Computed values

At the MACE-MPA-0 (machine-learned potential) level, Al₂GaP₂Sb [Cm] shows an elastic Debye temperature of 371.6 K.
At the MACE-MPA-0 (machine-learned potential) level, Cd₂MgIr₄Si [Amm2] (remark: doubtful: it relaxed to a cell whose proportions differ from the given one's by over 8%) shows an elastic Debye temperature of 285.7 K.
According to PBEsol, MgNi2H3 [Cmce] has an elastic Debye temperature of 577.7 K.
According to r2SCAN, NbTaO₅ [Cm] (remark: doubtful: it relaxed to a cell whose proportions differ from the given one's by over 8%) has an elastic Debye temperature of 289.6 K.
At the PET-MAD-S 1.6 (machine-learned potential) level, ordered In₀.₂Ga₀.₄Al₀.₄As [Cm] shows an elastic Debye temperature of 312.8 K.
According to PBEsol, V2CuGa [P21/m] has an elastic Debye temperature of 408.8 K.
According to PBEsol, ordered In₀.₆Ga₀.₄P₀.₂As₀.₈ [Cm] has an elastic Debye temperature of 280.0 K.
According to MACE-MPA-0 (machine-learned potential), BiGdSO₂ [Cm] has an elastic Debye temperature of 203.3 K.
According to PBEsol, AgTeI [C2/m] has an elastic Debye temperature of 146.3 K.
At the PET-MAD-S 1.6+D3(BJ) (machine-learned potential) level, Sr₃PSb [Pmmn] shows an elastic Debye temperature of 249.3 K.
According to PBEsol, CaK₂Br₄ [C2/m] has an elastic Debye temperature of 166.7 K.
At the MACE-MPA-0 (machine-learned potential) level, Co6Cu2AgAl6 [Fmmm] (remark: doubtful: it relaxed to a cell whose proportions differ from the given one's by over 8%) shows an elastic Debye temperature of 414.4 K.
At the PBEsol level, Fe₂ScSiC [Cmcm] shows an elastic Debye temperature of 583.0 K.
According to r2SCAN, ordered Ta₀.₅Nb₀.₅WMo₂ [P2/m] has an elastic Debye temperature of 392.7 K.
According to PET-MAD-S 1.6 (machine-learned potential), BaSrSi4 [P2/m] has an elastic Debye temperature of 332.9 K.
According to PBEsol, WRu6Al5 [Cmmm] has an elastic Debye temperature of 502.9 K.